* α-cristobalite SiO2(101) with a single-silanol density of 4.9 nm⁻², reaction O-SiCl3* + H2O2 → O-SiCl2(OOH)* + HCl (co-reactant's ligand exchange; following O-H* + SiCl4 → O-SiCl3* + HCl; the grafted Si is bonded to one O of the surface), simulation cell of area 1.63 nm²: HSE06-D3(BJ)//r2SCAN+rVV10 (remark: r2SCAN+rVV10 missed its lab check on barriers) activation energy Ea measured from the adsorbed state 0.95 eV, ΔETS (vs. separated reactants) 0.34 eV, reverse barrier from the adsorbed products 0.79 eV
* RuH2(PF3)3(ads) → RuH(PF3)3(ads) + H(ads) on RuAl(110) with mixed Al/Ru termination: optB88-vdW//rev-vdW-DF2 (remark: the same calculation in rev-vdW-DF2 missed its lab check) activation energy (Ea) relative to the adsorbed reactant state 0.02 eV
* a 6-atom Mn cluster on monolayer MoS2, lowest form found, unreacted with the surface: rev-vdW-DF2 (remark: the same calculation in r2SCAN+rVV10 missed its lab check) energy gain per atom on clustering of isolated adatoms (positive if clustering is favourable) 0.93 eV, detachment energy of one atom to an isolated adatom 0.90 eV
* indium zinc oxide (amorphous, 5 In per 1 Zn), O atom (bonded to 3 In and 1 Zn; 3.15 Å from the defect) at an O vacancy with one H 2.1 Å away (charge -1; as H on metal; the missing O was bonded to 3 In; the metals nearest to the vacant site are In at 1.7 Å, In at 1.8 Å, In at 2.2 Å, In at 3.6 Å and In at 3.9 Å): HSE06 on r2SCAN geometries (remark: such values missed their lab check; a learned potential made the glass; the structure isn't a minimum in HSE06; metals trap two of the electrons, and in HSE06 such forms are almost never as stable as charge +1) ¹⁷O quadrupolar coupling constant C_Q -0.63 MHz
* indium zinc oxide (amorphous, 1 In per 5 Zn), In atom (with a share of the trapped electrons; neighbours O at 2.15, 2.20, 2.22 and 2.28 Å; nearest metal Zn at 2.74 Å; 2.74 Å from the defect) at an O vacancy holding one H (charge -1; as H on metal; the missing O was bonded to 1 In and 3 Zn; nearest metals Zn at 1.8 Å, Zn at 2.0 Å, Zn at 2.2 Å, In at 2.7 Å and Zn at 3.0 Å): LAK ΔSCF on r2SCAN geometries (remark: not checked against measurements; a learned potential made the glass; it may ionize in a larger cell; metals trap two of the electrons, and in HSE06 such forms are almost never as stable as charge +1; includes a lasting rearrangement of the glass; without the cell's charged background, about 0.2 eV higher per unit of positive charge) In 3d core-level shift (CLS) from the mean In binding energy in the pristine film -0.43 eV
* HZO in Pc, #7, Mg_Hf–V_O center, polar orthorhombic phase, Hf and Zr in alternate (001) planes, charge -1, spin 1/2, on the O site with 2 Hf and 1 Zr at a mean 2.11 Å, about C1 symmetry, nucleus: Zr with 7 O at 2.04 to 2.28 Å, 3.54 Å from the atom with the most spin: HSE06 (remark: the isotropic part lacks core polarization) anisotropic component (A∥ − A_iso)/2 of the ⁹¹Zr hyperfine tensor -0.61 MHz
* vacant O site near the interface of orthorhombic-phase HfO2(100) on amorphous Al2O3, d = 3.9 Å from interface 2 into a-Al2O3, local coordination 3 × Al: r2SCAN (remark: one site in one model; a metastable level in HSE06; the same calculation in HSE06 missed its lab check) trap energy above the o-HfO2 valence band maximum, +1/0 transition 2.75 eV
* indium zinc oxide (amorphous, 1 In per 1 Zn), Zn atom (bonded to 4 O; 3.61 Å from the defect) at interstitial H (charge -1; as H on metal; nearest metals Zn at 1.6 Å, Zn at 1.6 Å, In at 2.9 Å, In at 2.9 Å and In at 3.2 Å): LAK on r2SCAN geometries (remark: such values missed their lab check; a learned potential made the glass; usually not the lowest form at this charge; includes a lasting rearrangement of the glass; the sign means little, as η is near 1) ⁶⁷Zn C_Q -22.5 MHz
* outdiffusion of oxygen at the NiAl(100) surface with Al termination, initial state: most stable subsurface site down to 2.15 Å, final state: most stable surface site, 1.5 O atoms nm⁻²: rev-vdW-DF2 + harmonic transition-state theory (remark: not checked against measurements; run without spin, though it may be magnetic) log10 k (k in s⁻¹) at 200 °C 6.9, log10 k (k in s⁻¹) at 300 °C 8.0, log10 k (k in s⁻¹) at 400 °C 8.8
* C impurity at the bcc-W Σ11(332)[1-10] STGB, Γ = 1/0.94 atoms/nm²: r2SCAN (remark: only its sign was checked against measurements) ΔW_sep per solute atom (Rice-Wang), as-cleaved solute site, negative for embrittlement 0.71 eV, ΔW_sep per unit area, no solute redistribution after cleavage 0.12 J/m2
* clean rutile TiO2(110), ordered monolayer of the carboxylic acid C12H24O2 (R-COOH → RCOO* + H*, R = undecyl, H* on a surface anion), 2.61 molecules per square nanometre, with 1 in the computational cell: optB88-vdW on rev-vdW-DF2 geometries (remark: this kind of calculation missed its lab check; sensitive to the slab's thickness; such changes were mostly too negative) surface-dipole contribution to the work function change on coating (vacuum-level step, no band bending) -1.46 eV
* bare Rh(111), ordered monolayer of the sulfonic acid C6H6O3S (R-SO3H → RSO3* + ½ H2, R = phenyl), 4.6 molecules per nm², 2 per cell: optB88-vdW on rev-vdW-DF2 geometries (remark: not checked against measurements) reaction energy per molecule relative to the uncoated surface and gas-phase molecules (negative = favorable) -1.67 eV